Simulation summary

LiPaBr6 (C2) by HSE06 hybrid DFT -> computed E<sub>g</sub>^dir 3.30 eV, computed band gap with SOC 3.09 eV, computed min. direct gap (incl. SOC) 3.10 eV
Pd1 Se3 Y4 (Cmmm, No. 65) by r2SCAN meta-GGA -> interband contribution to ε<sub>2</sub> at 3 eV 4.9, interband contribution to ε<sub>2</sub> at 5 eV 7.3
La3 O12 Y5 (P1, No. 1) by r2SCAN meta-GGA -> electron DOS mass m<sub>de</sub> 0.64 mₑ, 300 K effective density of conduction-band states N<sub>C</sub> 1.3e+19 per cm³, CB1–CB2 separation 0.56 eV, m<sub>h</sub>* 5.6 mₑ, effective hole mass for density of states calculations 5.5 mₑ, N<sub>v</sub> at 300 K 3.2e+20 per cm³
D019 Mn3Ga (P63/mmc) by r2SCAN meta-GGA -> spectral reflectance R(λ) at 450 nm 45 %, spectral reflectance R(λ) at 550 nm 46 %, spectral reflectance R(λ) at 633 nm 50 %, spectral reflectance R(λ) at 650 nm 51 %
Ag1 B1 Se2 (P2<sub>1</sub>, No. 4) by r2SCAN+rVV10 -> number of 4d electrons per silver atom in filled states 9.8, DOS-weighted average of E − E<sub>VBM</sub> over occupied Ag 4d states -3.88 eV, number of 2p electrons per boron atom in filled states 2.3, number of 4p electrons per selenium atom in filled states 4.3, DOS-weighted average of E − E<sub>VBM</sub> over occupied Se 4p states -3.02 eV
Zr4Zn2C (Fd-3m) by r2SCAN meta-GGA -> average Bader volume per Zr atom 16.6 Å3, average Bader volume per Zn atom 21.0 Å3, average Bader volume per C atom 14.9 Å3
Cu1 Gd1 Ra1 S3 (Cmcm, No. 63) by r2SCAN shifted to the HSE06 gap -> computed absorption onset energy minus bandgap 0.61 eV, energy at which direct absorption first reaches 10 per micrometre 3.53 eV, direct contribution to the absorption coefficient at 589 nm 0.00 per μm, ideal solar conversion efficiency of a 0.5 micron thick PV cell without phonon-assisted absorption 5.4 %
Li4MnFe3(BO3)4 (P1) by HSE06 hybrid DFT -> computed band gap E<sub>g</sub> 3.61 eV
C2 F5 La4 (Immm, No. 71) by r2SCAN meta-GGA -> compression modulus 63 GPa
Ag1 La2 Pd2 (P4/mbm, No. 127) by r2SCAN meta-GGA -> DOS at the Fermi level 0.74 per eV per atom
Ca1 F1 S2 Sn1 (P4/nmm, No. 129) by r2SCAN+rVV10 (remark: metallic, and in good metals electrons carry most of the heat) -> Pugh's ratio B/G 1.96, longitudinal wave speed c<sub>L</sub> 4.86 km s⁻¹, transverse sound velocity 2.68 km s⁻¹, Debye-averaged speed of sound 2.99 km s⁻¹, Debye temperature T<sub>D</sub> 328 K, κ<sub>min</sub> 0.78 W m-1 K-1
Ba2Pd2Zn3 (C2/m) by r2SCAN meta-GGA -> elastic stiffness constant C<sub>11</sub> 82.0 GPa, elastic stiffness constant C<sub>12</sub> 32.3 GPa, elastic stiffness constant C<sub>13</sub> 30.8 GPa, elastic stiffness constant C<sub>22</sub> 96.8 GPa, elastic stiffness constant C<sub>23</sub> 57.3 GPa, elastic stiffness constant C<sub>33</sub> 74.8 GPa
B1 P1 Se4 (I-4, No. 82) by r2SCAN meta-GGA -> electron DOS mass m<sub>de</sub> 1.1 mₑ, 300 K effective density of conduction-band states N<sub>C</sub> 2.8e+19 per cm³, CB1–CB2 separation 1.20 eV, m<sub>h</sub>* 0.52 mₑ, effective hole mass for density of states calculations 0.52 mₑ, N<sub>v</sub> at 300 K 9.4e+18 per cm³
Cu3 La2 Pt1 Sn4 (P-4m2, No. 115) by r2SCAN meta-GGA -> number of 3d electrons per copper atom in filled states 9.7, Cu 3d-band center vs. E<sub>F</sub> (occupied states) -3.33 eV, number of 5s electrons per tin atom in filled states 1.4, Sn 5s-band center vs. E<sub>F</sub> (occupied states) -7.67 eV, number of 5p electrons per tin atom in filled states 2.9, Sn 5p-band center vs. E<sub>F</sub> (occupied states) -3.01 eV
Li2 Mn1 Ni1 O8 P2 (P2<sub>1</sub>/m, No. 11) by r2SCAN+U -> maximum sphere-projected spin moment 4.23 μ_B
Fe(AsF3)2(AsF6)2 (P21/c) by r2SCAN+U+rVV10 -> compression modulus 19 GPa
Ba2 In3 Pt1 (Cm, No. 8) by r2SCAN meta-GGA -> lightness (L*) 76, CIE 1976 a* coordinate 3, colour coordinate b* 4, CIE 1976 a,b chroma 5
Cu1 Si1 Th1 (P-6m2, No. 187) by r2SCAN meta-GGA -> magnetic moment 0.19 Bohr magnetons per atom
Ag1 Pt4 Sr2 Zn3 (P-4m2, No. 115) by r2SCAN meta-GGA -> lightness (L*) 79, CIE 1976 a* coordinate 0.00, colour coordinate b* 4, CIE 1976 a,b chroma 4
At1 Cl2 Li3 (Imm2, No. 44) by HSE06 hybrid DFT -> computed E<sub>g</sub>^dir 4.26 eV, computed band gap with SOC 3.73 eV, computed min. direct gap (incl. SOC) 3.73 eV
K1 Mn5 S8 (P-1, No. 2) by r2SCAN meta-GGA -> splitting between the top valence band and the next same-spin band 0.05 eV
LaCoPdAs2 (P4/nmm) by r2SCAN meta-GGA -> interband contribution to ε<sub>2</sub> at 0.5 eV 38, interband contribution to ε<sub>2</sub> at 0.75 eV 24, interband contribution to ε<sub>2</sub> at 1 eV 23, interband contribution to ε<sub>2</sub> at 1.25 eV 24, interband contribution to ε<sub>2</sub> at 1.5 eV 17, interband contribution to ε<sub>2</sub> at 2 eV 11
Ca2NiPt3As4 (P-4m2) by r2SCAN meta-GGA -> unscreened free-carrier plasma energy ħω_p 3.93 eV, lowest principal unscreened plasma frequency 3.25 eV, lowest-energy plasmon 16.94 eV, plasmonic figure of merit −ε′/ε″ at 633 nm 0.48, solar absorptance at zero transmittance 43 %, visible light transmittance of a 10 nm film 45 %
Ga2 Ge1 Ta5 (I4/mcm, No. 140) by r2SCAN meta-GGA -> interband contribution to ε<sub>2</sub> at 3 eV 19, interband contribution to ε<sub>2</sub> at 5 eV 11
Ge2As2Te5 (P-3m1) by r2SCAN+rVV10 -> electron DOS mass m<sub>de</sub> 0.36 mₑ, 300 K effective density of conduction-band states N<sub>C</sub> 5.3e+18 per cm³, CB1–CB2 separation 0.06 eV, m<sub>h</sub>* 0.20 mₑ, effective hole mass for density of states calculations 0.76 mₑ, N<sub>v</sub> at 300 K 1.6e+19 per cm³
hexagonal CoO by r2SCAN+U -> shear modulus G 34.8 GPa, Young's modulus 96.6 GPa, Poisson ratio 0.39, crystallographic density D<sub>x</sub> 5.21 g/cm³, inverse volume compressibility 144 GPa, universal elastic anisotropy index 0.16 [measured: CoO (cubic, Fm-3m): shear modulus = 70 GPa (polycrystal, 293 K), Young's modulus = 186 GPa (polycrystal, 293 K); CoO (fcc, Fm-3m): density = 6.45 g/cm³; CoO (halite, Fm-3m): bulk modulus = 191 GPa (298 K, isothermal); CoO (rock salt, Fm-3m): Poisson's ratio = 0.328 (single crystal, 300 K, Hill average from single-crystal constants, resonance)]
Ba2 F8 Sc1 (C2/m, No. 12) by r2SCAN meta-GGA -> average Bader volume per Ba atom 23.0 Å3, average Bader volume per Sc atom 8.2 Å3, average Bader volume per F atom 13.9 Å3
Br1 O1 Pa1 S1 (R3m, No. 160) by r2SCAN+rVV10 -> convex hull distance ΔE<sub>hull</sub> 4 meV per atom, crystal binding energy relative to isolated atoms 6.06 eV atom⁻¹, crystallographic density D<sub>x</sub> 6.83 g/cm³, E<sub>form</sub> (SOC) -2.505 eV atom⁻¹
Pd9GaSn2 (P4/mmm) by r2SCAN meta-GGA -> plasma energy 3.63 eV, root-mean-square Fermi velocity 3.44 ×10⁵ m/s, electrical resistivity times electron MFP 14.9 ×10⁻¹⁶ Ω m², minimum plasma energy ħω_p 3.58 eV, largest principal plasma frequency 3.65 eV, figure of merit ρλ along the optimal transport axis 14.9 ×10⁻¹⁶ Ω m²
MnRh4CuAl2 (P4/mmm) by r2SCAN meta-GGA -> logarithmic volume derivative of the magnetic moment 0.54, inverse volume compressibility 204 GPa
Ga3 Ir1 La2 Pt4 (P-4m2, No. 115) by r2SCAN meta-GGA -> number of 5d electrons per platinum atom in filled states 8.9, Pt 5d-band center vs. E<sub>F</sub> (occupied states) -3.79 eV, number of 4s electrons per gallium atom in filled states 1.2, Ga 4s-band center vs. E<sub>F</sub> (occupied states) -7.08 eV, number of 4p electrons per gallium atom in filled states 2.1, Ga 4p-band center vs. E<sub>F</sub> (occupied states) -3.53 eV
Sr2Ag3In6 (P-62m) by r2SCAN meta-GGA -> interband contribution to ε<sub>2</sub> at 0.5 eV 46, interband contribution to ε<sub>2</sub> at 0.75 eV 71, interband contribution to ε<sub>2</sub> at 1 eV 58, interband contribution to ε<sub>2</sub> at 1.25 eV 40, interband contribution to ε<sub>2</sub> at 1.5 eV 20, interband contribution to ε<sub>2</sub> at 2 eV 21